Simulation summary

Calculations on Hf on In's site next to Mg on In's site in bixbyite In2O3 (space group Ia-3) (in its lowest form at each charge) with HSEsol (remark: the supercell may bias an open shell's anisotropy; not checked against measurements) yield a lowest diagonal component of the elastic dipole tensor in its principal axes, for charge state +1 and a Fermi level at the valence band edge (positive if it swells the crystal) of -7.3 eV, a middle principal elastic dipole moment at charge +1, Fermi level at VBM (sign convention: positive expands the crystal) of -5.4 eV and a maximum eigenvalue of the elastic dipole tensor Pij for q = +1 and EF = E_VBM (positive = expansive) of -2.4 eV.
Calculations on the Sc–vacancy complex (Sc_Si–V_C) in 4H-carborundum (ground-state configuration in each charge state) with DFT-r2SCAN (remark: the spin is unsure; not checked against measurements) yield a lowest diagonal component of the elastic dipole tensor in its principal axes, for charge state -1 and a Fermi level at the valence band edge (positive if it swells the crystal) of -6.0 eV, a middle principal elastic dipole moment at charge -1, Fermi level at VBM (sign convention: positive expands the crystal) of 5.7 eV and a maximum eigenvalue of the elastic dipole tensor Pij for q = -1 and EF = E_VBM (positive = expansive) of 20.9 eV.
With DD-r2SCAN, we obtain for the N–Zr complex (N_O–Zr_Ga) in monoclinic gallia (ground-state configuration in each charge state) (remark: not checked against measurements) a lowest principal elastic dipole moment at charge 0 (positive sign: defect expands the lattice) of 12.3 eV, a second-largest principal component of the elastic dipole tensor for charge state 0 (positive if the defect expands the lattice) of 13.4 eV and an elastic dipole tensor, max. principal value (q = 0, > 0 for expansion) of 15.6 eV.
Calculations on the Be–vacancy complex (Be_Al–V_N) in wurtzite aluminium nitride (space group P63mc) (ground-state configuration in each charge state) with DD-r2SCAN (remark: not checked against measurements) yield a lowest diagonal component of the elastic dipole tensor in its principal axes, for charge state +1 and a Fermi level at the valence band edge (positive if it swells the crystal) of -6.7 eV, a middle principal elastic dipole moment at charge +1, Fermi level at VBM (sign convention: positive expands the crystal) of -1.9 eV and a maximum eigenvalue of the elastic dipole tensor Pij for q = +1 and EF = E_VBM (positive = expansive) of 3.4 eV.
Calculations on Mg on Al's site next to a vacancy of O in rhombohedral LaAlO3 (space group R-3c) (in its lowest form at each charge) with DFT-HSE06 (remark: rough, as the host's stress is far from linear; not checked against measurements) yield a lowest diagonal component of the elastic dipole tensor in its principal axes, for charge state -1 and a Fermi level at the valence band edge (positive if it swells the crystal) of 2.1 eV, a middle principal elastic dipole moment at charge -1, Fermi level at VBM (sign convention: positive expands the crystal) of 8.3 eV and a maximum eigenvalue of the elastic dipole tensor Pij for q = -1 and EF = E_VBM (positive = expansive) of 8.7 eV.
With DFT-r2SCAN, we obtain for C on O's site next to Zr on Al's site in α-Al2O3 (space group R-3c) (in its lowest form at each charge) (remark: the supercell may bias an open shell's anisotropy; not checked against measurements) a lowest principal elastic dipole moment at charge 0 (positive sign: defect expands the lattice) of 19.7 eV, a second-largest principal component of the elastic dipole tensor for charge state 0 (positive if the defect expands the lattice) of 25.3 eV and an elastic dipole tensor, max. principal value (q = 0, > 0 for expansion) of 30.4 eV.
Calculations on Sr on Hf's site next to interstitial Cu in monoclinic HfO2 (space group P21/c) (in its lowest form at each charge) with DFT-HSE06 (remark: not checked against measurements) yield a lowest diagonal component of the elastic dipole tensor in its principal axes, for charge state -1 and a Fermi level at the valence band edge (positive if it swells the crystal) of 14.7 eV, a middle principal elastic dipole moment at charge -1, Fermi level at VBM (sign convention: positive expands the crystal) of 22.3 eV and a maximum eigenvalue of the elastic dipole tensor Pij for q = -1 and EF = E_VBM (positive = expansive) of 33.5 eV.
With DFT-HSE06, we obtain for the Ge–P complex (Ge_Si–P_Si) in β-trisilicon tetranitride (ground-state configuration in each charge state) (remark: not checked against measurements) a lowest diagonal component of the elastic dipole tensor in its principal axes, for charge state -1 and a Fermi level at the valence band edge (positive if it swells the crystal) of 1.1 eV, a middle principal elastic dipole moment at charge -1, Fermi level at VBM (sign convention: positive expands the crystal) of 10.0 eV and a maximum eigenvalue of the elastic dipole tensor Pij for q = -1 and EF = E_VBM (positive = expansive) of 16.6 eV.
Calculations on Co incorporated on the Hf sublattice (Co_Hf) in zircon-type hafnium orthosilicate (ground-state configuration in each charge state) with DFT-r2SCAN (remark: the supercell may bias an open shell's anisotropy; not checked against measurements) yield a lowest diagonal component of the elastic dipole tensor in its principal axes, for charge state -2 and a Fermi level at the valence band edge (positive if it swells the crystal) of 1.8 eV, a middle principal elastic dipole moment at charge -2, Fermi level at VBM (sign convention: positive expands the crystal) of 3.1 eV and a maximum eigenvalue of the elastic dipole tensor Pij for q = -2 and EF = E_VBM (positive = expansive) of 9.5 eV.
With DFT-r2SCAN, we obtain for substitutional Hg (Hg_Ge) in α-germanium (ground-state configuration in each charge state) (remark: the spin is unsure) a lowest principal elastic dipole moment at charge 0 (positive sign: defect expands the lattice) of 2.0 eV, a second-largest principal component of the elastic dipole tensor for charge state 0 (positive if the defect expands the lattice) of 2.0 eV and an elastic dipole tensor, max. principal value (q = 0, > 0 for expansion) of 9.8 eV.
Calculations on the Pt–F complex (Pt_Si–F_i) in diamond cubic elemental silicon (space group Fd-3m) (ground-state configuration in each charge state) with DFT-r2SCAN yield a lowest diagonal component of the elastic dipole tensor in its principal axes, for charge state +1 and a Fermi level at the valence band edge (positive if it swells the crystal) of -1.1 eV, a middle principal elastic dipole moment at charge +1, Fermi level at VBM (sign convention: positive expands the crystal) of -1.1 eV and a maximum eigenvalue of the elastic dipole tensor Pij for q = +1 and EF = E_VBM (positive = expansive) of 15.4 eV.
Calculations on the C–vacancy complex (C_N–V_O) in disilicon dinitride oxide (space group Cmc21) (ground-state configuration in each charge state) with DFT-HSE06 (remark: not checked against measurements) yield a lowest diagonal component of the elastic dipole tensor in its principal axes, for charge state -1 and a Fermi level at the valence band edge (positive if it swells the crystal) of -12.5 eV, a middle principal elastic dipole moment at charge -1, Fermi level at VBM (sign convention: positive expands the crystal) of 1.0 eV and a maximum eigenvalue of the elastic dipole tensor Pij for q = -1 and EF = E_VBM (positive = expansive) of 5.0 eV.
With DFT-r2SCAN, we obtain for the As–Be complex (As_N–Be_Ga) in wurtzite gallium(III) nitride (space group P63mc) (ground-state configuration in each charge state) (remark: not checked against measurements) a lowest diagonal component of the elastic dipole tensor in its principal axes, for charge state +1 and a Fermi level at the valence band edge (positive if it swells the crystal) of -0.6 eV, a middle principal elastic dipole moment at charge +1, Fermi level at VBM (sign convention: positive expands the crystal) of 13.7 eV and a maximum eigenvalue of the elastic dipole tensor Pij for q = +1 and EF = E_VBM (positive = expansive) of 18.1 eV.
Calculations on vanadium (V, which isn't a vacancy) on Ge's site in rutile GeO2 (space group P42/mnm) (in its lowest form at each charge) with DFT-HSE06 (remark: the supercell may bias an open shell's anisotropy; not checked against measurements) yield a lowest diagonal component of the elastic dipole tensor in its principal axes, for charge state -1 and a Fermi level at the valence band edge (positive if it swells the crystal) of 3.5 eV, a middle principal elastic dipole moment at charge -1, Fermi level at VBM (sign convention: positive expands the crystal) of 8.3 eV and a maximum eigenvalue of the elastic dipole tensor Pij for q = -1 and EF = E_VBM (positive = expansive) of 10.3 eV.
Calculations on the N–vacancy complex (N_As–V_As) in zinc-blende aluminium arsenide (in the lowest-energy configuration along its migration path) with DFT-r2SCAN (remark: not checked against measurements) yield a lowest diagonal component of the elastic dipole tensor in its principal axes, for charge state -1 and a Fermi level at the valence band edge (positive if it swells the crystal) of -32.2 eV, a middle principal elastic dipole moment at charge -1, Fermi level at VBM (sign convention: positive expands the crystal) of -30.2 eV and a maximum eigenvalue of the elastic dipole tensor Pij for q = -1 and EF = E_VBM (positive = expansive) of -17.1 eV.
With DFT-HSE06, we obtain for F on O's site next to Y on Zr's site in ZrSiO4 (space group I41/amd) (in its lowest form at each charge) (remark: the supercell may bias an open shell's anisotropy; not checked against measurements) a lowest diagonal component of the elastic dipole tensor in its principal axes, for charge state +1 and a Fermi level at the valence band edge (positive if it swells the crystal) of 9.9 eV, a middle principal elastic dipole moment at charge +1, Fermi level at VBM (sign convention: positive expands the crystal) of 13.8 eV and a maximum eigenvalue of the elastic dipole tensor Pij for q = +1 and EF = E_VBM (positive = expansive) of 16.8 eV.
Calculations on the Ga–Cu complex (Ga_Si–Cu_i) in alpha-quartz silicon dioxide (ground-state configuration in each charge state) with DFT-HSE06 (remark: the supercell may bias an open shell's anisotropy; not checked against measurements) yield a lowest diagonal component of the elastic dipole tensor in its principal axes, for charge state +1 and a Fermi level at the valence band edge (positive if it swells the crystal) of -1.8 eV, a middle principal elastic dipole moment at charge +1, Fermi level at VBM (sign convention: positive expands the crystal) of 1.7 eV and a maximum eigenvalue of the elastic dipole tensor Pij for q = +1 and EF = E_VBM (positive = expansive) of 7.8 eV.
Calculations on interstitial S in MgO (space group Fm-3m) (in the lowest form on its migration path) with DFT-PBEsol (remark: a rival form or path lies close; not checked against measurements) yield a lowest diagonal component of the elastic dipole tensor in its principal axes, for charge state +2 and a Fermi level at the valence band edge (positive if it swells the crystal) of 17.8 eV, a middle principal elastic dipole moment at charge +2, Fermi level at VBM (sign convention: positive expands the crystal) of 32.1 eV and a maximum eigenvalue of the elastic dipole tensor Pij for q = +2 and EF = E_VBM (positive = expansive) of 38.3 eV.